Relaxed structures from a DFT study of these cases:
- an O vacancy with added S near the interface of orthorhombic Hf0.5Zr0.5O2(100) on amorphous SiO2
- an O vacancy near the interface of orthorhombic Hf0.5Zr0.5O2(100) on amorphous SiO2

They can include metastable forms and reference structures, such as a clean host or a free molecule. Learned potentials proposed many of the starting structures, and made any amorphous part.

A periodic cell (Hf25O173SSi37Zr25, charge +4), relaxed in r2SCAN:
261
Lattice="11.3069 0 0 0.0483 11.343 0 0 0 25.8547" pbc="T T T"
O 9.7 7.964 -0.001
O 11.193 10.263 0.044
O 6.733 1.062 0.14
O 2.862 5.996 0.095
O 4.935 7.662 0.23
O 7.266 8.831 0.247
O 9.303 1.875 0.283
O 0.353 6.771 0.309
O 2.468 10.937 0.335
O 4.872 4.13 0.382
Zr 9.107 4.089 0.945
Zr 2.392 1.828 0.99
Hf 1.097 4.981 1.013
Hf 3.596 9.349 1.12
Zr 11.307 8.599 1.192
Zr 6.839 10.695 1.248
Hf 5.904 2.765 1.325
Zr 4.646 5.854 1.278
Hf 10.454 0.595 1.426
Hf 8.223 7.381 1.388
O 8.798 10.722 1.732
O 4.24 1.586 1.777
O 10.921 3.672 1.835
O 6.596 6.177 1.839
O 1.884 8.44 1.856
O 7.674 3.301 2.417
O 5.323 10.07 2.397
O 0.929 1.064 2.473
O 2.016 3.373 2.462
O 9.909 7.908 2.543
O 3.143 5.558 2.586
O 8.891 5.586 2.575
O 6.478 1.012 2.725
O 4.17 7.883 2.66
O 11.037 10.215 2.686
O 0.685 6.12 2.921
O 5.271 4.033 2.979
O 7.487 8.643 2.964
O 3.01 10.692 2.994
O 9.784 1.6 3.11
Zr 4.611 0.501 3.617
Zr 0.244 2.825 3.631
Zr 7.056 5.09 3.631
Zr 2.426 7.309 3.613
Zr 9.264 9.676 3.708
Hf 7.946 1.789 4.004
Hf 3.423 4.058 3.986
Hf 10.288 6.29 4.003
Hf 5.657 8.57 3.953
Hf 1.252 10.864 3.98
O 3.486 1.965 4.458
O 10.328 4.221 4.518
O 5.821 6.509 4.457
O 1.243 8.774 4.477
O 8.08 11.078 4.516
O 7.295 3.528 5.049
O 9.57 8.07 5.044
O 5.059 10.316 5.024
O 0.502 1.259 5.066
O 2.76 5.785 5.086
O 1.671 3.534 5.232
O 8.461 5.806 5.21
O 6.16 1.27 5.312
O 3.938 8.061 5.252
O 10.714 10.362 5.273
O 4.684 4.225 5.699
O 0.185 6.498 5.708
O 6.958 8.791 5.67
O 2.471 11.06 5.715
O 9.163 1.982 5.764
Zr 4.582 6.319 6.25
Zr 2.305 1.783 6.282
Zr 9.11 4.055 6.275
Zr 0.081 8.606 6.254
Zr 6.851 10.866 6.272
Hf 10.367 0.601 6.618
Hf 5.859 2.854 6.625
Hf 1.365 5.11 6.637
Hf 8.116 7.403 6.561
Hf 3.647 9.654 6.597
O 6.428 6.21 7.104
O 1.938 8.499 7.102
O 4.132 1.731 7.197
O 10.944 3.96 7.184
O 8.685 10.799 7.17
O 9.888 7.934 7.623
O 0.826 1.109 7.676
O 7.624 3.416 7.711
O 3.156 5.619 7.669
O 5.396 10.208 7.658
O 8.784 5.66 7.835
O 11.061 10.192 7.844
O 1.989 3.365 7.924
O 4.29 7.953 7.859
O 6.526 1.127 7.956
O 0.764 6.253 8.348
O 7.509 8.528 8.322
O 9.755 1.737 8.446
O 5.271 3.922 8.413
O 3.041 10.781 8.383
Zr 2.525 7.416 8.834
Zr 4.736 0.593 8.942
Zr 0.168 2.849 8.938
Zr 6.946 5.222 8.898
Zr 9.228 9.686 8.852
Hf 10.201 6.389 9.137
Hf 1.207 10.858 9.193
Hf 7.878 1.963 9.299
Hf 3.47 3.986 9.275
Hf 5.699 8.675 9.28
O 1.269 8.783 9.643
O 5.674 6.581 9.704
O 10.391 4.362 9.873
O 3.512 1.908 9.984
O 8.316 11.294 9.967
O 2.745 5.772 10.211
O 9.616 8.1 10.203
O 0.531 1.218 10.295
O 5.14 10.424 10.267
O 7.288 3.722 10.409
O 8.421 5.963 10.404
O 10.71 10.319 10.376
O 6.187 1.437 10.615
O 1.648 3.485 10.569
O 3.876 8.152 10.59
O 7.027 8.943 10.917
O 0.04 6.535 11.023
O 9.11 2.254 11.119
O 4.628 4.26 11.06
O 2.303 10.863 11.171
Zr 0.169 8.593 11.363
Hf 9.766 0.425 11.465
Zr 9.055 4.308 11.515
Zr 4.469 6.354 11.467
Zr 2.235 1.563 11.563
Hf 1.298 5.161 11.596
Zr 6.681 10.939 11.692
Hf 8.227 7.581 11.821
Hf 5.97 3.037 12.098
O 6.401 6.372 12.161
Hf 3.365 9.467 12.324
O 1.775 8.28 12.363
O 10.95 4.022 12.526
O 8.449 11.002 12.575
O 2.753 5.911 12.816
O 9.884 8.419 12.81
O 3.534 1.105 13.002
O 8.85 5.873 13.006
O 11.048 10.512 13.017
O 6.13 1.258 13.144
O 5.133 10.405 13.107
O 7.538 3.845 13.206
O 4.6 7.664 13.236
O 1.933 3.383 13.329
S 0.172 0.746 13.364
O 7.283 8.304 13.512
O 4.65 3.475 13.562
Si 6.125 7.222 13.595
Si 4.826 0.53 13.828
Si 0.43 3.911 13.931
Si 10.27 9.35 14.073
Si 7.885 5.178 14.162
O 2.706 9.874 14.19
O 0.749 5.473 14.281
Si 3.304 3.517 14.395
Si 2.304 6.083 14.416
O 6.553 6.023 14.634
O 0.274 8.802 14.787
O 11.176 2.817 14.899
O 3.146 4.94 15.157
O 2.402 7.445 15.208
Si 1.846 8.975 15.202
O 9.153 9.68 15.158
O 4.782 0.68 15.443
O 2.917 2.386 15.479
O 8.807 5.002 15.469
O 0.369 0.375 16.026
Si 11.11 1.877 16.243
Si 4.128 1.841 16.42
O 9.525 7.409 16.421
O 9.543 1.736 16.552
O 5.088 3.154 16.562
Si 9.182 8.987 16.664
O 1.744 9.589 16.705
Si 9.429 5.823 16.752
O 10.831 5.077 17.094
Si 0.527 10.545 17.188
O 0.61 2.713 17.349
O 7.514 3.128 17.375
O 7.761 9.169 17.436
O 10.427 9.744 17.394
Si 6.042 3.603 17.799
O 3.658 1.418 17.91
Si 8.736 2.229 17.87
O 8.605 5.63 18.098
Si 11.12 3.873 18.167
O 6.072 5.182 18.18
O 0.782 0.056 18.522
O 8.192 0.926 18.63
O 9.775 3.143 18.731
Si 7.071 8.954 18.923
Si 7.317 5.846 19.023
O 5.559 2.747 19.081
O 5.465 9.135 19.202
O 0.745 4.37 19.347
O 7.29 7.416 19.321
Si 4.234 1.874 19.385
O 1.33 6.957 19.674
O 7.831 9.984 19.906
Si 8.473 0.094 19.984
O 0.569 9.412 20.03
Si 0.324 10.993 20.011
O 4.659 0.557 20.19
O 10.09 11.293 20.216
O 3.278 2.712 20.412
O 7.486 5.079 20.427
Si 1.215 5.496 20.365
O 3.094 8.812 20.456
Si 1.568 8.29 20.565
Si 4.704 8.858 20.627
O 2.673 5.179 20.953
O 1.081 0.453 21.136
O 7.925 0.958 21.204
O 5.106 4.367 21.245
O 5.202 7.481 21.333
Si 3.582 3.957 21.439
O 0.182 5.571 21.616
Si 6.615 4.639 21.711
O 5.101 9.972 21.744
Si 4.709 0.197 21.771
O 1.05 8 22.086
O 7.263 3.302 22.316
Si 7.251 1.702 22.427
O 3.302 0.445 22.487
Si 1.72 0.648 22.583
O 5.756 1.115 22.587
O 6.529 5.809 22.836
Si 0.433 6.661 22.782
Si 5.493 7.05 22.863
O 3.344 3.729 23.041
O 1.401 2.112 23.21
O 4.102 6.706 23.621
O 10.391 6.77 23.661
O 6.175 8.243 23.743
O 1.22 10.903 23.669
O 8.124 1.39 23.767
O 1.602 6.23 23.805
Si 2.504 2.889 24.128
Si 2.824 6.933 24.592
O 3.376 1.833 25.005
Si 10.2 6.425 25.234
O 2.637 8.437 25.19
Si 5.878 8.678 25.244
Si 1.131 11.094 25.249
Si 7.934 1.896 25.258
O 1.851 3.59 25.508
O 10.709 4.79 25.538
O 7.434 3.396 25.637
O 5.202 10.104 25.645
O 0.598 1.222 25.791
O 8.663 5.875 25.808

A periodic cell (Hf25O173SSi37Zr25, charge +2), relaxed in r2SCAN:
261
Lattice="11.3069 0 0 0.0483 11.343 0 0 0 25.8547" pbc="T T T"
O 11.178 10.276 0.018
O 6.723 1.056 0.128
O 2.858 6.016 0.186
O 4.932 7.647 0.21
O 7.247 8.831 0.236
O 9.298 1.867 0.27
O 0.309 6.765 0.326
O 4.869 4.104 0.383
O 2.439 10.918 0.377
Zr 2.422 1.835 0.932
Zr 9.104 4.104 0.906
Hf 1.073 4.955 0.904
Hf 3.543 9.283 1.029
Zr 11.28 8.605 1.163
Zr 6.822 10.686 1.24
Hf 5.907 2.76 1.322
Zr 4.64 5.831 1.27
Hf 10.458 0.599 1.411
Hf 8.22 7.392 1.375
O 8.79 10.72 1.722
O 4.248 1.583 1.773
O 10.907 3.67 1.804
O 6.588 6.185 1.84
O 1.844 8.441 1.873
O 7.683 3.306 2.399
O 2.022 3.402 2.429
O 5.315 10.079 2.389
O 0.928 1.077 2.457
O 9.906 7.912 2.54
O 8.892 5.591 2.56
O 4.154 7.906 2.629
O 6.487 1.007 2.715
O 3.227 5.575 2.665
O 11.027 10.223 2.674
O 0.702 6.1 2.929
O 5.287 3.998 2.992
O 7.477 8.656 2.954
O 3.004 10.71 3.034
O 9.78 1.603 3.096
Zr 4.596 0.498 3.59
Zr 0.256 2.836 3.583
Zr 7.052 5.094 3.608
Zr 2.411 7.313 3.579
Zr 9.254 9.684 3.688
Hf 5.634 8.579 3.922
Hf 7.943 1.795 3.977
Hf 3.419 4.057 3.988
Hf 10.298 6.285 3.975
Hf 1.245 10.868 3.958
O 5.813 6.514 4.449
O 3.475 1.961 4.458
O 10.317 4.217 4.496
O 1.229 8.774 4.487
O 8.076 11.085 4.508
O 0.488 1.268 5.037
O 7.289 3.53 5.036
O 9.561 8.073 5.031
O 5.05 10.318 5.015
O 2.739 5.793 5.108
O 1.66 3.539 5.216
O 8.453 5.809 5.196
O 3.925 8.066 5.229
O 6.149 1.275 5.3
O 10.701 10.362 5.269
O 9.149 1.988 5.748
O 4.678 4.233 5.699
O 0.161 6.497 5.712
O 6.947 8.795 5.654
O 2.444 11.061 5.718
Zr 9.105 4.057 6.244
Zr 4.568 6.326 6.224
Zr 0.069 8.605 6.236
Zr 2.285 1.782 6.254
Zr 6.839 10.869 6.252
Hf 8.112 7.411 6.533
Hf 10.351 0.605 6.587
Hf 5.853 2.854 6.606
Hf 1.361 5.116 6.62
Hf 3.632 9.658 6.57
O 6.417 6.222 7.097
O 1.923 8.499 7.103
O 8.675 10.797 7.148
O 4.111 1.748 7.195
O 10.934 3.971 7.159
O 0.805 1.109 7.631
O 9.874 7.933 7.612
O 5.378 10.213 7.635
O 7.606 3.429 7.693
O 3.15 5.618 7.668
O 8.771 5.66 7.82
O 4.275 7.951 7.831
O 6.504 1.135 7.937
O 1.977 3.367 7.91
O 11.031 10.199 7.861
O 7.503 8.543 8.302
O 9.736 1.769 8.403
O 5.259 3.914 8.417
O 0.751 6.248 8.351
O 3.026 10.79 8.355
Zr 2.52 7.396 8.812
Zr 4.692 0.616 8.923
Zr 0.154 2.85 8.896
Zr 6.932 5.229 8.876
Zr 9.204 9.714 8.854
Hf 10.177 6.394 9.108
Hf 5.686 8.676 9.232
Hf 1.198 10.848 9.171
Hf 7.869 1.967 9.266
Hf 3.456 3.951 9.274
O 1.265 8.765 9.636
O 5.646 6.577 9.681
O 10.37 4.363 9.855
O 8.327 11.323 9.883
O 3.466 1.901 10.002
O 0.511 1.212 10.194
O 2.722 5.745 10.204
O 9.614 8.111 10.19
O 5.106 10.415 10.221
O 7.288 3.745 10.406
O 8.407 5.998 10.394
O 10.743 10.311 10.46
O 6.161 1.469 10.574
O 1.608 3.457 10.566
O 3.851 8.139 10.571
O 6.978 8.913 10.875
O 11.304 6.498 11.046
O 9.09 2.267 11.105
O 4.628 4.263 11.053
O 2.338 10.862 11.113
Zr 0.168 8.536 11.335
Zr 4.47 6.352 11.442
Hf 9.821 0.483 11.476
Zr 9.052 4.342 11.491
Zr 2.113 1.517 11.596
Hf 1.281 5.124 11.588
Zr 6.636 10.964 11.62
Hf 8.237 7.658 11.815
Hf 5.981 3.065 12.074
O 6.412 6.387 12.14
Hf 3.378 9.481 12.267
O 1.759 8.338 12.382
O 8.381 10.845 12.373
O 10.917 3.953 12.531
O 0.301 0.725 12.726
O 2.732 5.938 12.77
O 9.907 8.712 12.778
O 3.492 1.13 12.999
O 8.879 5.945 12.995
O 6.111 1.282 13.105
O 5.123 10.43 13.062
O 7.568 3.894 13.197
O 4.6 7.66 13.221
O 1.948 3.4 13.302
O 7.277 8.326 13.498
O 4.671 3.519 13.554
Si 6.129 7.231 13.569
Si 4.802 0.55 13.784
S 10.402 0.459 13.853
Si 0.434 3.868 13.916
Si 7.922 5.231 14.147
Si 10.169 9.607 14.114
O 0.721 5.459 14.203
O 2.8 9.907 14.164
Si 3.313 3.563 14.364
Si 2.256 6.107 14.354
O 6.577 6.052 14.623
O 0.287 9.125 14.642
O 11.275 2.839 14.987
O 3.126 4.994 15.114
O 2.265 7.481 15.118
Si 1.847 9.054 15.121
O 9.041 9.602 15.245
O 4.795 0.711 15.402
O 2.95 2.449 15.473
O 8.84 5.064 15.465
O 0.631 0.427 16.137
Si 11.249 1.869 16.302
Si 4.168 1.876 16.383
O 5.146 3.177 16.536
O 9.67 7.408 16.499
O 9.674 1.654 16.614
Si 9.251 8.965 16.743
O 1.797 9.528 16.675
Si 9.486 5.821 16.774
O 10.858 5.029 17.116
Si 0.657 10.541 17.219
O 7.587 3.116 17.299
O 10.508 9.794 17.367
O 0.676 2.711 17.455
O 7.847 9.102 17.552
Si 6.12 3.594 17.767
O 3.714 1.434 17.871
Si 8.774 2.193 17.854
O 8.654 5.653 18.121
Si 11.129 3.853 18.223
O 6.149 5.165 18.184
O 8.123 0.928 18.603
O 0.999 11.266 18.61
O 9.771 3.118 18.751
O 5.641 2.726 19.04
Si 7.093 8.914 19.007
Si 7.373 5.826 19.064
O 5.474 9.062 19.216
Si 4.303 1.866 19.347
O 0.699 4.369 19.429
O 7.327 7.383 19.436
O 1.319 6.937 19.739
Si 8.458 0.11 19.959
O 7.787 10.009 19.972
Si 0.321 10.941 20.043
O 10.084 11.298 20.042
O 4.73 0.539 20.134
O 0.472 9.357 20.193
O 3.341 2.699 20.368
O 7.541 5.024 20.448
Si 1.212 5.48 20.439
O 3.06 8.832 20.417
Si 1.556 8.271 20.634
Si 4.668 8.821 20.628
O 2.678 5.133 20.983
O 0.972 0.461 21.185
O 8.002 1.006 21.196
O 5.132 4.371 21.188
Si 3.621 3.923 21.432
O 5.115 7.444 21.356
Si 4.711 0.177 21.719
Si 6.622 4.627 21.719
O 0.199 5.551 21.699
O 5.081 9.949 21.719
O 1.156 7.942 22.174
O 3.284 0.452 22.366
Si 7.263 1.685 22.424
O 7.236 3.287 22.352
O 5.778 1.066 22.54
Si 1.716 0.672 22.58
O 6.512 5.804 22.826
Si 0.469 6.636 22.869
Si 5.442 7.02 22.886
O 3.443 3.657 23.029
O 1.422 2.152 23.166
O 4.084 6.648 23.672
O 10.4 6.805 23.686
O 6.145 8.231 23.725
O 1.26 10.923 23.677
O 8.121 1.359 23.766
O 1.599 6.167 23.911
Si 2.553 2.857 24.123
Si 2.82 6.929 24.672
O 3.336 1.732 24.969
O 2.64 8.465 25.157
Si 5.866 8.675 25.23
Si 7.929 1.884 25.254
Si 10.172 6.444 25.258
Si 1.139 11.101 25.256
O 1.895 3.585 25.475
O 10.672 4.786 25.49
O 7.435 3.389 25.609
O 5.193 10.1 25.62
O 0.592 1.228 25.78
O 8.628 5.894 25.799
O 9.666 7.993 25.846

A periodic cell (Hf25O173SSi37Zr25, charge +2), relaxed in r2SCAN:
261
Lattice="11.3069 0 0 0.0483 11.343 0 0 0 25.8547" pbc="T T T"
O 9.664 7.968 0.017
O 11.189 10.252 0.024
O 6.736 1.016 0.158
O 2.853 5.992 0.169
O 4.932 7.63 0.211
O 7.247 8.801 0.248
O 9.301 1.825 0.266
O 0.309 6.737 0.34
O 4.857 4.052 0.422
O 2.44 10.9 0.378
Zr 2.437 1.803 0.928
Zr 9.116 4.067 0.916
Hf 1.077 4.925 0.916
Hf 3.544 9.274 1.057
Zr 11.289 8.581 1.17
Zr 4.642 5.809 1.252
Zr 6.839 10.648 1.27
Hf 10.47 0.568 1.423
Hf 5.92 2.718 1.354
Hf 8.224 7.356 1.388
O 8.809 10.684 1.745
O 4.262 1.524 1.783
O 10.921 3.623 1.816
O 6.591 6.136 1.849
O 1.849 8.405 1.893
O 7.709 3.257 2.425
O 2.042 3.359 2.438
O 5.333 10.041 2.424
O 0.946 1.032 2.475
O 8.907 5.549 2.56
O 4.164 7.873 2.638
O 9.922 7.87 2.55
O 3.257 5.534 2.663
O 11.041 10.187 2.699
O 6.506 0.965 2.754
O 0.725 6.05 2.935
O 5.313 3.922 3.031
O 7.492 8.623 2.964
O 9.799 1.556 3.123
O 3.015 10.66 3.051
Zr 4.609 0.451 3.608
Zr 0.281 2.781 3.599
Zr 7.07 5.039 3.613
Zr 2.425 7.275 3.588
Zr 9.276 9.635 3.706
Hf 5.646 8.534 3.937
Hf 7.97 1.743 4.016
Hf 3.441 4.007 3.986
Hf 10.319 6.237 3.978
Hf 1.259 10.824 3.989
O 3.494 1.908 4.477
O 10.339 4.162 4.513
O 5.832 6.468 4.45
O 1.238 8.731 4.505
O 8.111 11.034 4.554
O 9.588 8.021 5.031
O 0.512 1.218 5.079
O 7.316 3.477 5.067
O 2.766 5.743 5.103
O 5.069 10.279 5.052
O 1.684 3.488 5.214
O 8.474 5.751 5.173
O 3.944 8.023 5.24
O 6.192 1.219 5.346
O 10.71 10.316 5.325
O 4.69 4.164 5.716
O 0.182 6.447 5.717
O 6.973 8.755 5.654
O 9.175 1.917 5.811
O 2.465 11.008 5.751
Zr 9.124 4.002 6.249
Zr 4.596 6.271 6.223
Zr 2.321 1.735 6.275
Zr 0.087 8.559 6.272
Zr 6.866 10.813 6.276
Hf 8.142 7.346 6.509
Hf 5.868 2.796 6.641
Hf 1.398 5.065 6.605
Hf 3.668 9.615 6.591
Hf 10.376 0.533 6.669
O 6.443 6.14 7.075
O 1.952 8.472 7.116
O 4.159 1.642 7.208
O 10.962 3.906 7.177
O 8.663 10.752 7.26
O 9.886 7.881 7.601
O 0.848 1.052 7.688
O 7.645 3.354 7.735
O 3.176 5.584 7.66
O 5.433 10.147 7.701
O 8.8 5.598 7.777
O 4.324 7.902 7.827
O 2.017 3.328 7.885
O 11.029 10.149 7.94
O 6.524 1.083 8.032
O 0.796 6.199 8.332
O 7.517 8.413 8.254
O 5.285 3.892 8.408
O 3.093 10.698 8.405
O 9.77 1.673 8.541
Zr 2.554 7.371 8.824
Zr 0.197 2.828 8.908
Zr 6.959 5.168 8.855
Zr 9.14 9.608 8.931
Zr 4.729 0.553 9.003
Hf 10.237 6.288 9.067
Hf 5.722 8.615 9.223
Hf 1.257 10.778 9.214
Hf 3.48 3.953 9.259
Hf 7.865 1.942 9.357
O 5.706 6.542 9.678
O 1.313 8.728 9.664
O 10.319 4.277 9.815
O 3.56 1.939 9.904
O 9.708 7.997 10.124
O 8.427 11.319 10.137
O 2.763 5.743 10.203
O 0.55 1.158 10.271
O 8.418 5.919 10.339
O 7.227 3.686 10.445
O 5.267 10.326 10.382
O 1.636 3.45 10.533
O 3.931 8.114 10.524
O 10.81 10.232 10.531
O 7.374 9.072 10.639
O 6.207 1.33 10.667
O 0.046 6.447 11
O 4.614 4.246 11.076
O 2.522 10.943 11.089
O 9.039 2.239 11.22
Hf 10.088 0.587 11.35
Zr 0.186 8.467 11.396
Zr 9.017 4.299 11.524
Zr 4.472 6.327 11.459
Zr 2.291 1.599 11.635
Hf 1.311 5.11 11.626
Hf 8.285 7.557 11.659
Zr 6.824 10.882 11.659
O 6.434 6.53 12.096
Hf 5.886 3.026 12.188
Hf 3.487 9.504 12.238
O 1.855 8.366 12.279
O 10.885 3.953 12.405
O 4.15 1.635 12.699
O 2.763 6.045 12.748
O 9.818 8.415 12.731
O 9.144 10.87 12.81
O 8.882 5.948 12.951
O 5.159 10.596 13.052
O 6.548 1.249 13.227
O 2.069 3.521 13.243
O 7.484 3.999 13.235
O 4.617 7.787 13.176
O 7.197 8.659 13.165
S 0.232 1.391 13.271
O 1.705 0.759 13.427
Si 6.172 7.466 13.468
Si 5.075 0.734 13.75
O 4.773 3.908 13.69
Si 0.429 3.708 13.782
Si 9.783 9.69 13.775
O 0.667 5.425 13.868
O 0.103 9.75 14.041
Si 7.911 5.34 14.145
O 2.825 9.879 14.08
Si 2.054 6.235 14.254
Si 3.343 3.835 14.394
O 6.706 6.389 14.577
Si 1.532 9.272 14.794
O 1.682 7.637 14.869
O 2.957 5.238 15.141
O 8.929 9.569 15.118
O 11.246 3.31 15.221
O 4.833 0.928 15.342
O 2.962 2.645 15.421
O 8.798 5.161 15.479
O 0.288 0.632 16.018
Si 4.148 2.05 16.349
Si 11.075 2.118 16.317
O 1.4 9.684 16.352
O 9.654 7.497 16.486
O 9.488 1.98 16.567
O 5.064 3.383 16.57
Si 9.111 9.024 16.645
Si 9.432 5.919 16.795
Si 0.387 10.715 17.058
O 10.785 5.154 17.245
O 10.248 9.984 17.294
O 7.472 3.343 17.385
O 7.692 9.099 17.448
O 0.537 2.745 17.58
O 3.678 1.545 17.815
Si 5.999 3.784 17.833
Si 8.658 2.404 17.89
O 8.517 5.802 18.088
Si 11.05 3.949 18.318
O 6.005 5.346 18.278
O 0.885 11.31 18.47
O 8.059 1.087 18.589
O 9.659 3.27 18.841
Si 7.014 8.992 18.95
O 5.541 2.846 19.061
Si 7.294 5.962 19.1
O 5.393 9.1 19.182
Si 4.225 1.945 19.321
O 0.691 4.405 19.492
O 7.306 7.511 19.506
O 1.318 6.982 19.753
O 7.717 10.133 19.845
Si 8.419 0.213 19.901
Si 0.277 10.986 19.941
O 9.995 0.025 19.984
O 4.659 0.602 20.08
O 0.434 9.401 20.092
O 3.269 2.753 20.37
O 7.492 5.107 20.449
Si 1.209 5.537 20.472
O 3.012 8.905 20.455
Si 1.502 8.338 20.622
Si 4.625 8.874 20.618
O 2.672 5.196 21.027
O 0.963 0.45 21.117
O 7.988 1.05 21.189
O 5.107 4.377 21.239
O 5.072 7.499 21.354
Si 3.585 3.954 21.453
Si 4.679 0.238 21.667
Si 6.604 4.672 21.729
O 0.176 5.614 21.711
O 5.09 10.018 21.672
O 1.05 8.038 22.158
O 3.253 0.469 22.335
O 7.257 3.343 22.349
Si 7.238 1.738 22.406
Si 1.678 0.663 22.535
O 5.734 1.156 22.476
O 6.492 5.857 22.827
Si 0.429 6.707 22.869
Si 5.415 7.067 22.878
O 3.39 3.662 23.042
O 1.379 2.135 23.148
O 4.07 6.674 23.673
O 10.367 6.812 23.708
O 6.114 8.278 23.722
O 1.243 10.922 23.658
O 8.066 1.369 23.759
O 1.579 6.243 23.89
Si 2.51 2.831 24.115
Si 2.81 6.943 24.678
O 3.306 1.704 24.951
O 2.634 8.47 25.189
Si 5.862 8.671 25.244
Si 1.143 11.084 25.244
Si 7.922 1.854 25.264
Si 10.169 6.42 25.274
O 1.878 3.559 25.479
O 10.676 4.761 25.502
O 7.431 3.356 25.642
O 5.195 10.09 25.666
O 0.596 1.204 25.792
O 8.63 5.862 25.811
